a wurtzite Al<sub>0.67</sub>Sc<sub>0.33</sub>N(0001) capacitor with short-circuited Mo(110) electrodes (8 cation planes thick, ordered alloy with zigzag chains of the rarer cation, bcc Mo strained to fit the film, abrupt single-domain model, with 1/3 H added for each outermost cation at its top interface, polarized toward the top interface) was studied in PBEsol on r2SCAN+rVV10 geometries (remark: not checked against measurements; includes any change in the interface's reconstruction), where its hydrogenation energy of the interface relative to the stoichiometric one, referenced to H<sub>2</sub> at 0 K, uncorrected equals -0.66 eV per H added.